1. gas-phase dissociation AlMe2(OtBu) → AlMe(OtBu) + CH3: PBE0-D3(BJ)//ωB97X-D3(BJ) (remark: not checked against measurements) bond dissociation energy at 0 K 3.37 eV